DFT results

At the revPBE level, a neutral Si vacancy (site 4 of 5) in Ge3Si5 (space group P3m1) (32-atom cell, Si-rich) (remark: doubtful: it includes the strain energy of another functional's geometry) shows a formation enthalpy of 2.33 eV.
At the PET-OMAD-S (machine-learned potential) level, a neutral B interstitial in WMoB (space group P3m1) (27-atom cell, from the pure elements) shows a formation enthalpy of -0.28 eV.